- tetragonal Hf₂Pt₂GaBi (#122): HSE enthalpy of formation -1.01 eV atom⁻¹
- tetragonal AgCuSn (#139), (100) slab, 4.1 Å thick film: r²SCAN workfunction 4.39 eV